DFT results

| formula | case | theory | charge-state +1 formation energy (E_F at the VB maximum) [eV] | charge-state 0 formation energy (E_F at the VB maximum) [eV] | charge-state -1 formation energy (E_F at the VB maximum) [eV] |
|---|---|---|---|---|---|
| orthorhombic CaGeO3 perovskite | N dopant on an O site (NO), defect on 8d at 0.21, 0.54, 0.71, under the growth conditions where it forms most easily | r2SCAN with HSE06 band edges | 1.85 | 3.30 | 5.60 |